Computed values

According to r²SCAN, orthorhombic TaMoW6 in Cmmm has a volume of 16 Å³ per atom.
At the r²SCAN level, tetragonal ordered Ge0.5Sn0.5Te in P4/mmm shows a volume of 30 Å³ per atom.